DFT results

## reduced-density amorphous InGaZnO4 (ρ = 5.53 g cm⁻³), Zn atom (with a share of the trapped electrons; neighbours O at 1.98, 2.20 and 2.23 Å; nearest metal Ga at 2.42 Å; 1.77 Å from the defect) at an O vacancy (charge 0; the missing O was bonded to 1 Ga and 2 Zn; nearest metals Ga at 1.4 Å, Zn at 1.8 Å, Ga at 2.9 Å, Zn at 3.1 Å and Ga at 3.8 Å)
r2SCAN ΔSCF results
remark: not checked against measurements; a learned potential made the glass
core-level Zn 2p binding-energy shift (relative to its element's mean in the defect-free film): 0.13 eV

## the gas-phase dissociative electron attachment e⁻ + Bi(NMe2)2 → Bi(NMe2)⁻ + NMe2
CCSD(T)//ωB97X-D3(BJ) results
remark: not checked against measurements
thermochemical threshold energy at 0 K: 0.37 eV

## Br-terminated Si(100)-(2×1) (one Br per dimer atom), one impact of a neutral 25 eV Ar atom, incident along the normal, aimed at a point 0.1 Å from the highest Si atom, on a line that passes 0.77 Å from Br 2.1 Å above the top and 0.10 Å from Si at the top, slab at 0 K
r2SCAN molecular dynamics results
remark: one trajectory, not a mean
greatest depth of the Ar (below the host's highest atom, negative above it): -3.12 Å
closest approach of the projectile to any Br atom: 1.66 Å
closest approach of the projectile to any Si atom: 3.28 Å
greatest recoil energy of any of the slab's Si atoms: 1.33 eV
greatest recoil energy of any of the slab's Br atoms: 13.14 eV

## NH2* on Rh(111), 1.01 nm² cell
rev-vdW-DF2 results
remark: at best metastable in rev-vdW-DF2
mean formation energy per adsorbate (12.9 per nm², against NH3(g) and H2(g)): 0.18 eV

## interstitial molecular H2 in amorphous gallium zinc oxide (Ga:Zn = 1:1), Fermi level at the conduction band minimum, against H2 gas
HSE06 (relaxed in HSE06) results
remark: a learned potential made the glass; not checked against measurements
standard deviation over sites beside voids of the formation energy (charge 0, where H2 stays whole): 0.11 eV

## bare Ru(0001), reaction Ru(EtCp)2 → C14H17Ru* + H* (by C-H scission; Ru(EtCp)2 = bis(ethylcyclopentadienyl)ruthenium) at a full inhibitor layer of benzenethiol (bound by PhSH → C6H5* + S* + ½ H2; 1.9 per nm²), less one molecule per cell,, 1.57 nm² cell, gas at 10 Pa
transition-state theory on rev-vdW-DF2//r2SCAN+rVV10 results
remark: not checked against measurements; an unconfirmed saddle; no path to this product was searched; the inhibitors move aside, over an unknown barrier; with estimated vibrations
log10 of the reverse rate constant in s⁻¹ (250 °C): 0.5

## surface decomposition of SiFI2* to SiI2* + F* on the Si termination of tetragonal-phase MoSi2(112)
rev-vdW-DF2 results
remark: this method missed its lab check; only an estimate, as no saddle converged
activation barrier from the adsorbed reactant: 0.48 eV

## amorphous SiO2 with 4.1 OH per nm², reaction O-[C3H9Si]* + Hf(MeCp)2Me(OMe) → O-Hf(MeCp)2(OMe)* + [C3H9Si]Me (Hf(MeCp)2Me(OMe) = methoxo(methyl)bis(methylcyclopentadienyl)hafnium) at a full inhibitor layer of (dimethylamino)trimethylsilane (bound by SiMe3(NMe2) + H* → SiC3H9* + C2H7N; 2.8 per nm²), less one molecule per cell,, 1.45 nm² cell
r2SCAN+rVV10 results
remark: not checked against measurements; a spectator ligand has slipped on or left its metal; one patch of a glass that a learned potential made; the slab has a lower form
reaction energy (from the separated reactants to the adsorbed products): 0.50 eV